Simulation summary

| formula | symmetry | system | theory | remark | calculated band gap [eV] | observed |
|---|---|---|---|---|---|---|
| CdTiCl6 | - | sheet | HSE06 | - | 3.4 | - |
| B19 MoIr | Pmma | -2% uniaxial strain along [010] | PBEsol | - | 0.0 | unstrained MoIr (Pmma): band gap 0 eV (a metal, no gap) |
| YScGa2N4 | No. 8 | at 3 GPa | PBE | - | 1.4 | - |
| TiO2 | No. 62 | -4.5% biaxial strain in the (001) plane | HSEsol | - | 4.6 | unstrained TiO2 (phase not stated): band gap 3.03 eV (0 K) |
| MgCd3Te4 | No. 38 | - | PBE | - | 0.9 | - |
| Bi2Te3 | No. 166 | - | PBE+D3 | - | 0.2 | band gap 0.15 eV (tellurobismuthite) |
| Fe2Co4PbSi | No. 166 | - | PBEsol | - | 0.0 | - |
| epsilon-GaTe | P-6m2 | - | rev-vdW-DF2 | doubtful | 0.2 | GaTe (monoclinic, C2/m): band gap 1.7 eV |
| In3P2As | No. 8 | - | r2SCAN+D3(BJ) | - | 0.7 | - |
| MgCd5S6 | No. 156 | on the lattice of MgCd5Se6 | HSE06@PBE | - | 1.9 | - |
| CoCdO2 | No. 166 | on the lattice of CoNiO2 | PBE+U | - | 0.0 | - |
| Mo2SSe3 | P3m1 | +2% biaxial strain in the (0001) plane | PBEsol | - | 0.4 | - |